Within HSEsol+SOC, vanadium replacing W in TaWGeSi3 in P4mm, tetragonal (substitution level 1/4) is found to have a density of states within about 0.4 eV of the Fermi energy of 0.213 states/eV per atom.
Within PBEsol, Sr2Cu3ZnSn4 in P-4m2, tetragonal is found to have a density of states within about 0.4 eV of the Fermi energy of 0.355 states/eV per atom.
Within SG4, Al replacing Zn (AlZn) (next to 6 Ag and 2 Au) in AuAg5Zn6 in Cmmm, orthorhombic (substitution level 1/18) is found to have a density of states within about 0.4 eV of the Fermi energy of 0.241 states/eV per atom.
Within SCAN+rVV10, CaIrAl3Ga3 in P4mm, tetragonal is found to have a density of states within about 0.4 eV of the Fermi energy of 0.327 states/eV per atom.
Sb replacing Al (SbAl) (next to 6 Al and 6 Co) in Co2Al5 in P63/mmc, hexagonal (substitution level 1/20) was studied in LDA (remark: doubtful: the average over energy may be far from the value at the Fermi level itself, and can even change the other way), where its density of states within about 0.4 eV of the Fermi energy equals 0.324 states/eV per atom.
Within PBEsol, BaGa2Ge2 in Cmcm, orthorhombic is found to have a density of states within about 0.4 eV of the Fermi energy of 0.193 states/eV per atom.
A neutral missing Ni atom (VNi) (site 1 of 3) in Pt6PdNi8 in C2/m, monoclinic (30-atom supercell) was studied in HISS (remark: doubtful: the cells may be in different spin or electronic states, so their differences needn't come from the stated change), where its density of states within about 0.4 eV of the Fermi energy equals 0.329 states/eV per atom, its DOS spin polarization near E_F equals -26.02 %, its net μ_spin per cell equals 20.89 Bohr magnetons and its maximum local spin moment equals 1.441 Bohr magnetons.
Within r2SCAN, Sc2Pt9Zn in P4/mmm is found to have a density of states within about 0.4 eV of the Fermi energy of 0.650 states/eV per atom.
Within r2SCAN, Ru substituting for Ir (site 2 of 3) in CrIr5 in P4/mmm (1 in 45) is found to have a density of states within about 0.4 eV of the Fermi energy of 0.897 states/eV per atom.
CdO in Fm-3m, cubic was studied in r²SCAN+rVV10, where its density of states within about 0.4 eV of the Fermi energy equals 0.202 states/eV per atom.
LaZrN2 in R-3m, rhombohedral was studied in LDA, where its density of states within about 0.4 eV of the Fermi energy equals 0.284 states/eV per atom.
Ta replacing Yb (TaYb) in YbRhIn5 in P4/mmm, tetragonal (substitution level 1/4) was studied in HSE12s (remark: doubtful), where its density of states within about 0.4 eV of the Fermi energy equals 0.256 states/eV per atom.
Within PBEsol, Hf2Ta4NbC7 in I4mm, tetragonal is found to have a density of states within about 0.4 eV of the Fermi energy of 0.291 states/eV per atom, a Hill-averaged shear modulus G_H of 225.3 GPa, a Hill Young's modulus E_H of 545.0 GPa, an elastic stiffness coefficient c11 of 594.8 GPa, an elastic stiffness coefficient c12 of 226.3 GPa and an elastic stiffness coefficient c13 of 115.3 GPa.
Within PBEsol, P replacing N (PN) in antiperovskite Ni3InN (dopant: P, 25%) is found to have a density of states within about 0.4 eV of the Fermi energy of 0.458 states/eV per atom.
A neutral missing Cr atom (VCr) (14-fold site) in Cr8Ru in I4/mmm, tetragonal (27-atom supercell) was studied in AM05, where its density of states within about 0.4 eV of the Fermi energy equals 0.956 states/eV per atom.
Within r2SCAN, a neutral native Ge interstitial (Ge_i) in SrMgIrGe2 in I-4m2, tetragonal (25-atom supercell) is found to have a density of states within about 0.4 eV of the Fermi energy of 0.422 states/eV per atom.
Within LDA, C replacing B (CB) in Sr2Pt6BSb in R-3m, rhombohedral (substitution level 1/4) (remark: doubtful) is found to have a density of states within about 0.4 eV of the Fermi energy of 0.333 states/eV per atom.
A neutral Cu vacancy (10-fold site) in Ba2Cu3BiO6 in P4/mmm (48-atom cell) was studied in r2SCAN, where its density of states within about 0.4 eV of the Fermi energy equals 0.495 states/eV per atom.
Within PBEsol, Pd replacing Ir (PdIr) in Cu3Au-type TaIr3 (substitution level 1/24) is found to have a density of states within about 0.4 eV of the Fermi energy of 0.392 states/eV per atom.
P replacing Se (PSe) (next to 1 Ca and 3 Mo) in CaMo6Se8 in R-3, rhombohedral (substitution level 1/16) was studied in GFN1-xTB (tight binding), where its density of states within about 0.4 eV of the Fermi energy equals 0.765 states/eV per atom.
PbAlO3 in Pm-3m, cubic was studied in rSCAN, where its density of states within about 0.4 eV of the Fermi energy equals 0.535 states/eV per atom.
A neutral In antisite on the Sb site (InSb) in CoNiInSb in Pmma, orthorhombic (32-atom supercell) was studied in HSE03, where its density of states within about 0.4 eV of the Fermi energy equals 0.358 states/eV per atom, its DOS spin polarization near E_F equals 1.97 %, its net μ_spin per cell equals 10.99 Bohr magnetons and its maximum local spin moment equals 1.711 Bohr magnetons.
Within PBEsol, a neutral missing P atom (VP) in La8As3P3N in R-3m, rhombohedral (30-atom supercell) is found to have a density of states within about 0.4 eV of the Fermi energy of 0.680 states/eV per atom.
Within r2SCAN, Ir replacing Sr (IrSr) in Sr2CuO3 in Immm, orthorhombic (substitution level 1/10) is found to have a density of states within about 0.4 eV of the Fermi energy of 0.263 states/eV per atom.